Simulation summary

## parallel bilayer of BN in Ab Ab stacking, at -1% biaxial strain, sites lettered from the bottom, anions in capitals
optB86b-vdW results
remark: not checked against measurements; sensitive to the choice of valence shells
energy relative to Ab Bc stacking: 26.51 meV per unit cell
perpendicular distance between facing atomic planes of neighbouring layers: 3.536 Å